DFT results

Task: estimate the BEEF-vdW result for SrYPt₂Zn₂ in No. 164.
Answer: elastic stiffness c44 22.54 GPa, ν_VRH 0.363, polycrystalline longitudinal sound velocity 3.232 km s⁻¹, v_t (polycrystal) 1.500 km s⁻¹ and Debye temperature from elastic constants 178.0 K